Ba2LaRuO6 (#2), V_{O}⁰ center (site 3 of 3), 30-atom supercell, elemental reference states / GGA-PBEsol (remark: not the ground state) / E_f 3.9 eV
NbRuCo4 (#216), Ir_{Co} center, 1-in-16 replacement / r²SCAN / unit-cell edge length a 6.707 angstrom / average distance from the dopant site to its 6 nearest neighbors 2.446 angstrom / relative change in mean atomic volume 1.935 %
CsAlCl4(100) slab (#62), t_film = 17.5 Å / HISS / calculated band gap Eg 7.3 eV
Al4P2BiAs (#82) / rSCAN / formation energy -0.5 eV/atom
Ti4AlSnC2 (#187), V_{Al}⁰ center, 32-atom supercell / rev-vdW-DF2 / density of electronic states g(E) within roughly 0.4 eV on either side of the Fermi level 0.535 states/eV per atom
Fe3Co3Ni(11-20) slab (#160), t_film = 3.7 Å / GGA-PBEsol / density of electronic states g(E) within roughly 0.2 eV on either side of the Fermi level 1.113 states/eV per atom / degree of spin polarisation around EF -72.15 % / max. atomic spin moment ms 2.952 Bohr magnetons
MgMn2F6(0001) slab (#148), t_film = 15.2 Å / r²SCAN+rVV10 (remark: doubtful: the cell's symmetry or starting geometry may have kept it from a lower structure) / CBM depth below vacuum 4.0 eV
ordered Mg0.25Cd0.25Zn0.5Te (#156), Se_{Te} center (next to 4 Zn), 1-in-16 replacement / PET-OMat-S (machine-learned potential) / substitution energy -0.2 eV
wurtzite-derived Mg2PN3, Cd_{P} center, 25% Cd substitution / PBEsol+SOC / net spin magnetic moment per cell 2.997 Bohr magnetons / max. atomic spin moment ms 0.531 Bohr magnetons / magnitude of the largest atomic orbital magnetic moment 0.006 Bohr magnetons
Ge3SiC (#12), C_{Si}⁰ center, 30-atom supercell, elemental reference states / AM05 (remark: doubtful: it includes the strain energy of another functional's geometry) / E_f 0.9 eV
IrCuZnGa (I-4m2) / r²SCAN / formation energy -0.3 eV/atom
Hf2SnS5Se (Cm), sheet, 1 layer / rVV10 (remark: doubtful) / CBM depth below vacuum 5.7 eV
IrIn3(110) slab (#62), t_film = 5.5 Å / HSE / density of electronic states g(E) within roughly 0.2 eV on either side of the Fermi level 0.291 states/eV per atom
LaBiO2Se(010) slab (#11), t_film = 6.1 Å / HSEsol+SOC / CBM depth below vacuum 2.3 eV
Ti4Co (I4/m), (100) surface, 10.5 Å film / BLYP / work function Φ 3.3 eV
IrPdCuGa (#216), V_{Pd}⁰ center, 32-atom supercell, elemental reference states / GAM / E_f 2.4 eV
ordered In0.75Al0.25As0.5Sb0.5 (#25), V_{Al}⁰ center, 32-atom supercell, elemental reference states / HSE (remark: doubtful: it includes the strain energy of another functional's geometry) / E_f 3.6 eV
A-type Y2O3 (P-3m1), (10-11) surface, 16.6 Å film / HSE / average nearest-neighbor distance 2.186 angstrom / slab thickness d between the centres of the outermost atoms 15.52 angstrom / shortest interatomic contact 2.021 angstrom
La3In2Ga (#164) / LDA / density of electronic states g(E) within roughly 0.2 eV on either side of the Fermi level 0.641 states/eV per atom
RhAg7 (#225), V_{Rh}⁰ center, 32-atom supercell / HISS / density of electronic states g(E) within roughly 0.4 eV on either side of the Fermi level 0.274 states/eV per atom
CaNbO3(001) slab (#62), t_film = 5.5 Å / PBEsol+DMFT / largest long-lived d-shell local moment in the paramagnetic state 0.335 Bohr magnetons / max. instantaneous d moment 1.481 Bohr magnetons / m*/m_band 1.406
SbSeBr (P3m1) / rVV10 / modulus of rigidity (Hill average) 14.08 GPa / E_Hill 36.12 GPa / single-crystal elastic constant C11 60.95 GPa / single-crystal elastic constant C12 20.71 GPa / single-crystal elastic constant C13 16.00 GPa / single-crystal elastic constant C33 33.69 GPa
Fe5Co3Pd2 (#12) / GGA-PBEsol / total magnetic moment per atom 1.9 μ_B/atom
LaAg5 (#191), Cu_{Ag} center (6-fold site), 1-in-30 replacement / HSE / density of electronic states g(E) within roughly 0.4 eV on either side of the Fermi level 0.499 states/eV per atom